Calculated properties

We ran PBEsol on AuCu3Sn4 (space group Pmma, no. 51) and found that its D(E) averaged from about 0.4 eV below to about 0.4 eV above E_F is 0.337 states/eV per atom.

When TiMo2ReS8 (space group P-6m2, no. 187) (shear strain of +4.5% between the [11-20] and [1-100] directions) is calculated with optB88-vdW (remark: doubtful), the D(E) averaged from about 0.4 eV below to about 0.4 eV above E_F is 0.287 states/eV per atom.